Computed values

MS1 gives ClInSe (Pmmn) (keeping the ScSeCl lattice) a strong optical absorption onset E_onset at 10 μm⁻¹ of 2.996 eV, a reflectance R at λ = 589 nm of 21.05 %, a n(589 nm) of 2.694, an absorption index k at 589 nm of 0.056, a n(193 nm) of 2.353 and an absorption index k at 193 nm of 1.483. r²SCAN+D3(BJ) predicts that As₂S₂Se (R3̄m) (keeping the Sc₂S₂Se lattice) has a mean nearest-neighbor separation of 2.587 Å and a ⟨dNN⟩ (As site, 3-fold coordination) of 2.533 Å. TPSS gives InPt₂ (P6₃/mmc) a near-Fermi-level density of states (DOS, window half-width ≈ 0.2 eV) of 0.296 states/eV per atom. PET-MAD-S 1.6+D3(BJ) (machine-learned potential) predicts that X2-O₅Sc₂Si (-0.75% biaxial strain parallel to (001)) has an average volume per atom of 11.5 Å^3/atom. SG4 gives C₂Nb₃P₂Sc (P3m1) (under uniaxial strain of +0.5% in the [11̄00] direction) a near-Fermi-level density of states (DOS, window half-width ≈ 0.2 eV) of 0.231 states/eV per atom. DFT-r2SCAN predicts that AgInSnTe₄ (I4̄) has an electron effective mass of 0.12 m₀. MS2 gives PtSe₄V (C2/m) a near-Fermi-level density of states (DOS, window half-width ≈ 0.2 eV) of 0.445 states/eV per atom, a spin polarization near EF of 52.72 % and a largest atomic spin magnetic moment of 1.536 μB. DFT-HSE06 gives CS₂ (P4₂/mnm) a computed direct band gap of 3.792 eV.